{"formula": "Ag3NbS4", "sg": "P-43m, no. 215", "case": "(100) face", "xc": "DFT-r2SCAN", "γ_surf [J m⁻²]": 0.34}
{"formula": "HfSi2", "sg": "Cmcm, no. 63", "case": "(010) face", "xc": "DFT-r2SCAN", "γ_surf [J m⁻²]": 0.83}
{"formula": "Cs2AgVS4", "sg": "Fddd, no. 70", "case": "(001) face", "xc": "DFT-r2SCAN", "γ_surf [J m⁻²]": 0.10}
{"formula": "Rb2HfO3", "sg": "Cmcm", "case": "(311) surface", "xc": "DFT-r2SCAN", "remark": "perhaps lowered by a distortion", "γ_surf [J m⁻²]": 0.54}
{"formula": "ZnSbSe2S", "sg": "P-3m1, no. 164", "case": "(0001) face", "xc": "r2SCAN+rVV10", "γ_surf [J m⁻²]": 0.15}
{"formula": "LiZr2Ta2C3O2", "sg": "P2/m, no. 10", "case": "(001) face", "xc": "DFT-r2SCAN", "γ_surf [J m⁻²]": 0.69}
{"formula": "ScNi4Ge2", "sg": "P42/mnm, no. 136", "case": "(211) face, spin-unpolarized", "xc": "DFT-r2SCAN", "γ_surf [J m⁻²]": 1.68}
{"formula": "Zr19O4N17", "sg": "R3m", "case": "(0001) surface", "xc": "DFT-r2SCAN", "γ_surf [J m⁻²]": 0.07}
{"formula": "In8As7PS32", "sg": "P-4, no. 81", "case": "(100) face", "xc": "r2SCAN+rVV10", "remark": "may be polar", "γ_surf [J m⁻²]": 0.42}
{"formula": "Sr16Ge3As2Te7", "sg": "P1, no. 1", "case": "(100) face", "xc": "r2SCAN+rVV10", "remark": "may be polar", "γ_surf [J m⁻²]": 0.74}
{"formula": "Bi3IrO6", "sg": "Ia-3, no. 206", "case": "(111) face", "xc": "DFT-r2SCAN", "γ_surf [J m⁻²]": 0.29}
{"formula": "Zn7MnV16O48", "sg": "C2/m, no. 12", "case": "(110) face", "xc": "DFT-r2SCAN", "remark": "perhaps lowered by a distortion", "γ_surf [J m⁻²]": 0.88}
{"formula": "Ni26Pt4Au2GaGe30B", "sg": "Pm, no. 6", "case": "(001) face, spin-unpolarized", "xc": "DFT-r2SCAN", "γ_surf [J m⁻²]": 1.32}
{"formula": "Hg4Be3SnTe8", "sg": "P-4", "case": "(001) surface", "xc": "r2SCAN+rVV10", "γ_surf [J m⁻²]": 0.20}
{"formula": "Ag15CuTa15NbO48", "sg": "P1, no. 1", "case": "(121) face", "xc": "DFT-r2SCAN", "γ_surf [J m⁻²]": 1.17}
{"formula": "W4BeB4", "sg": "Amm2, no. 38", "case": "(100) face", "xc": "DFT-r2SCAN", "γ_surf [J m⁻²]": 2.84}